DFT results

According to DFT-r2SCAN, monoclinic intermetallic Y$_4$Mg$_3$Ni$_2$ (P2/m) has a ρ × λ (worst axis) of 42.3 ×10⁻¹⁶ Ω m². According to r2SCAN+rVV10, hexagonal rubidium osmium bromide Rb$_3$Os$_2$Br$_9$ (P6$_3$/mmc) has an energy above the ground-state hull of 60 meV/atom, an E$_{coh}$ of 3.35 eV atom⁻¹, a ρ$_{calc}$ of 5.39 g/cc and a formation energy with SOC of -0.990 eV atom⁻¹. At the DFT-r2SCAN level, hexagonal intermetallic Ti$_2$RuAl$_3$ (P6$_3$/mmc) shows a B$_0$ of 150 GPa. At the DFT-r2SCAN level, La2NiPt4Si3 (P-4m2) shows an average Bader charge of La of 1.66 e, an average Bader charge of Ni of 0.07 e, an average Bader charge of Pt of -1.39 e and an average Bader charge of Si of 0.73 e.